Computed values

Calculations on the (10-10) surface of Sc4Hf3ZrFe16 (space group R3m) with r²SCAN yield a γ_surf of 2.36 J/m2.

Calculations on a (210)-oriented surface of ScPtGe (space group Pnma, no. 62) with r²SCAN yield a γ_surf of 1.49 J/m2.